According to r²SCAN+rVV10, a surface O atom (bonded to 3 Cu, and to Zn of the adsorbate; 0.3 Å below the adsorbate-free surface's top heavy atom) beside reacted ZnEt2 (split into C2H5Zn (on Cu and O) and C2H5O (with O from the slab, with no bond to the surface)) on pristine Cu2O(111) (coverage 0.81 per nm²) (remark: another termination may be more stable; the surface is metastable, as it has a lower form; includes a rearrangement of the slab; other products may be lower) has a length of the shortest oxygen–copper bond of 1.84 Å, a maximum O–Cu bond length of 1.96 Å and a bond length between surface O and adsorbate Zn of 2.03 Å.